Calculated properties

Q: What does r²SCAN+D4 give for Se1 Te2 Zr1 [P21/m]?
A: The formation energy per atom is -0.97 eV per atom.

Task: estimate the r2SCAN result for Mn1 P2 [Pnnm].
Answer: formation energy per atom -0.40 eV per atom

Q: What does r2SCAN give for Pd2 Sr3 [P4/mbm]?
A: The formation energy per atom is -0.50 eV per atom.

Q: What does r2SCAN give for Ca1 H6 Zr1 [Pm-3]?
A: The formation energy per atom is -0.38 eV per atom.

Task: estimate the r²SCAN+U result for Ac2 Al1 Co1 O6 [Fm-3m].
Answer: formation energy per atom -3.11 eV per atom

Task: estimate the HSE06+D3 result for Br2 Pd1 S1 [P-1].
Answer: formation energy per atom -0.30 eV per atom

Q: What does r²SCAN+rVV10 give for NaBeP [P63/mmc]?
A: The formation energy per atom is -0.58 eV per atom.

Q: What does r2SCAN give for Ba1 P8 [P-1]?
A: The formation energy per atom is -0.41 eV per atom.

Task: estimate the r2SCAN result for O4 Rh1 V1 [Cmmm].
Answer: formation energy per atom -1.80 eV per atom

Q: What does r2SCAN give for Hg2 I1 In1 Se3 [P21]?
A: The formation energy per atom is -0.45 eV per atom.

Task: estimate the r²SCAN+rVV10 result for Na3 Se1 Tl1 [I4/mmm].
Answer: formation energy per atom -0.76 eV per atom

Task: estimate the r²SCAN+rVV10 result for B1 Ce1 K1 O6 Te1 [R3].
Answer: formation energy per atom -2.38 eV per atom